Computed values

Within r2SCAN+rVV10, the reaction Si-O + H2O → Si-OH + H-O of one molecule with one Si-O bond in organosilicate glass (SiCOH) in porous form (methyl:Si = 2:3, cell formula Si<sub>27</sub>C<sub>18</sub>O<sub>45</sub>H<sub>54</sub>) (at one 1.63 Å bond picked as typical, with the attacked Si bonded to 3 O and 1 C, and the leaving O to 2 Si at an angle of 133° to the bond, before the molecule comes) (remark: the glass is a bond-switching model) is found to have an attacked-Si Bader charge of 3.15 e and a Bader charge of the leaving oxygen of -1.64 e.